crystal	symmetry	method	magnetic moment [μ_B/atom]
PdPS	Pbcn	r²SCAN+rVV10	0.00
barium copper thorium selenide (Ba₂Cu₂ThSe₅)	C2/m, No. 12	DFT-HSE06	0.00